Simulation summary

Compound	Case	Method	Ti–N bond length to the surface before the recoil [Å]	pre-kick mean Ti-Cl bond length to the surface [Å]	Bader charge on the kicked Ti atom before the kick [e]	Mean Bader charge ⟨q_Cl⟩ of its bonding partners before the recoil [e]	Mean Bader charge ⟨q_N⟩ of its bonding partners before the recoil [e]
initially bare TiN(100), then modified (N replaced by 3 Cl: 2.8 per nm²)	recoil ejection of Ti from the surface, kick along the outward normal to the Ti atom, which has 1 Ti-N and 4 Ti-Cl bonds to the surface and lies 0.48 Å below the highest atom, 0.71 nm² cell at 0 K	r2SCAN	1.98	2.38	1.74	-0.65	-1.85